Computed values

interstitial O near the interface of Si4O5N2 on Si(001) (8.1 Å into the Si from interface 1, bonded to 2 Si at charge 0) was studied in HISS (remark: one site in one model; shallow levels aren't counted), where its stable charge state throughout the Si band gap equals 0.00 e.